Computed values

* HfZr2 (P-6m2): PBEsol (remark: doubtful: two programs disagree under PBEsol) resistivity from phonons at 300 K (along c) 45.69 μΩ cm, electron-phonon coupling constant λ 0.654
* ZrVAl2 (#123), with the lattice vectors of TiVAl2: PBEsol resistivity from phonons at 300 K (along c) 19.91 μΩ cm, electron-phonon coupling constant λ 0.498, electrons' mean free path at 300 K 6.499 nm
* Pt3Rh (#187): PBEsol resistivity from phonons at 300 K (along c) 27.88 μΩ cm, electron-phonon coupling constant λ 0.562, electrons' mean free path at 300 K 3.283 nm
* Zr4AgSnC2 (#187): r2SCAN (remark: doubtful) resistivity from phonons at 300 K (along c) 120.5 μΩ cm, electron-phonon coupling constant λ 0.735